DFT results

* NiTi3V2(PO4)6 in R3: r²SCAN+U square root of the per-axis mean-square displacement (MSD) of Ni at 0 K 0.039 Å, square root of the per-axis mean-square displacement (MSD) of Ti at 0 K 0.038 Å, square root of the per-axis mean-square displacement (MSD) of V at 0 K 0.041 Å, square root of the per-axis mean-square displacement (MSD) of P at 0 K 0.038 Å, square root of the per-axis mean-square displacement (MSD) of O at 0 K 0.058 Å
* Y3GaO6 in Cmc21: r2SCAN meta-GGA (remark: signs depend on the cell's orientation) piezoelectric coefficient e15 0.30 C/m2, piezoelectric coefficient e24 0.20 C/m2, piezoelectric coefficient e31 -0.06 C/m2, piezoelectric coefficient e32 -0.23 C/m2, piezoelectric coefficient e33 0.21 C/m2
* Ti4GeN3 in P63/mmc: r2SCAN meta-GGA mean Ti on-site force constant 218 N/m, mean Ge on-site force constant 119 N/m, mean N on-site force constant 241 N/m
* orthorhombic Ba₂BiF₈ (barium bismuth fluoride) in Imm2, orthorhombic: HSE06 hybrid DFT high-frequency dielectric constant ε∞ 2.88, refractive index 1.70, birefringence Δn 0.118, reflectance R (hν < Eg) 0.067, high-frequency polarizability α∞ 15.5 Å³ per formula unit
* MgCdSe2 in Pmc21: r²SCAN and r²SCAN+rVV10 (remark: signs depend on the cell's orientation) EO coefficient r33 2.00 pm/V, EO coefficient r23 -1.13 pm/V, EO coefficient r51 -1.09 pm/V, EO coefficient r42 -0.97 pm/V, EO coefficient r13 -0.94 pm/V
* tetragonal In₂SnTe (indium tin telluride) in I-42d, tetragonal, at 600 K: r²SCAN+rVV10 κph 1.7 W/mK, monoisotopic lattice thermal conductivity 1.7 W/mK, polycrystalline lattice thermal conductivity (100 nm grain size) 1.1 W/mK, lattice thermal diffusivity (D_lat) 1.5 mm²/s, isochoric heat capacity Cv 1.15 MJ/(m³ K), mode-heat-capacity-weighted average anharmonic linewidth as a percentage of frequency 5.0
* monoclinic CaZnAs (calcium zinc arsenide) in C2/m, monoclinic, holes: r²SCAN + spin-orbit coupling (remark: The undoped crystal's own electrons and holes change the coefficient by 10 μV/K or more up to 10¹⁸ per cm³ at 600 K and up to 10¹⁹ at 900 K, and the second set's often at heavier doping and lower temperature too. Those values hang on the gap, and on giving electrons and holes the same relaxation time. r2SCAN usually makes a gap too narrow. HSE06 gives these bands a gap of 0.77 eV) thermoelectric power at 900 K and a carrier density of 1e+18 cm⁻³ 94 μV/K, thermoelectric power at 900 K and a carrier density of 1e+19 cm⁻³ 379 μV/K, thermoelectric power at 900 K and a carrier density of 1e+20 cm⁻³ 242 μV/K, thermoelectric power at 900 K and a carrier density of 1e+21 cm⁻³ 85 μV/K
* P in P-3m1, electrons: HSE06 + spin-orbit coupling max. power factor/τ (T = 300 K) 22 ×10¹⁰ W/(m K² s), max. power factor/τ (T = 600 K) 76 ×10¹⁰ W/(m K² s), max. power factor/τ (T = 900 K) 150 ×10¹⁰ W/(m K² s)
* half-Heusler LuNiBi: r2SCAN meta-GGA (remark: signs depend on the cell's orientation) piezoelectric coefficient e14 0.25 C/m2
* Cu2ZnGeTe3S in Cm, electrons: r²SCAN + spin-orbit coupling (remark: The undoped crystal's own electrons and holes change the coefficient by 10 μV/K or more up to 10¹⁹ per cm³ at 300 K, up to 10²⁰ at 600 K and up to 10²⁰ at 900 K, and the second set's often at heavier doping and lower temperature too. Those values hang on the overlap, and on giving electrons and holes the same relaxation time. r2SCAN can close a real gap. HSE06 gives these bands a gap of 0.41 eV) maximum S²σ/τ at 600 K for abs(S) ≥ 100 μV/K 9.5 ×10¹⁰ W/(m K² s), maximum S²σ/τ at 900 K for abs(S) ≥ 100 μV/K 21 ×10¹⁰ W/(m K² s)
* hexagonal indium(II) sulfide (InS) in P6₃/mmc, hexagonal: r²SCAN+rVV10 gravimetric heat capacity at constant volume (298 K) 0.313 J/(g K)
* hexagonal Cu₆GeMoS₈ in P6₃mc, hexagonal, at 300 K: r2SCAN meta-GGA median free path of the heat carriers 130 nm, κ-weighted median phonon speed 2.2 km/s, median lifetime of heat-carrying phonons 56 ps
* monoclinic nickel(II) metavanadate (NiV₂O₆) in C2/m, monoclinic, at 600 K: r²SCAN+U median free path of the heat carriers 3.2 nm, κ-weighted median phonon speed 3.5 km/s, median lifetime of heat-carrying phonons 0.95 ps
* monoclinic hafnium pyroarsenate (HfAs₂O₇) in C2/c, monoclinic: r2SCAN meta-GGA band center of the strongest IR absorption 847 cm^-1, integrated molar absorption coefficient of the strongest IR band 2106 km/mol, infrared intensity sum 8734 km/mol, ωLO,max 1011 cm^-1
* wurtzite GeSi in P63mc: HSE06 + spin-orbit coupling a-axis electrical conductivity per relaxation time σ/τ of the undoped material at 600 K 0.0016 ×10¹⁸ per Ω m s, a-axis electrical conductivity per relaxation time σ/τ of the undoped material at 900 K 0.062 ×10¹⁸ per Ω m s, relaxation-time-normalized electrical conductivity of the undoped crystal parallel to the c axis at 600 K 0.00089 ×10¹⁸ per Ω m s, relaxation-time-normalized electrical conductivity of the undoped crystal parallel to the c axis at 900 K 0.035 ×10¹⁸ per Ω m s
* monoclinic Rb₃GaO₃ (rubidium gallium oxide) in C2/m, monoclinic: r2SCAN meta-GGA computed energy gap 3.1 eV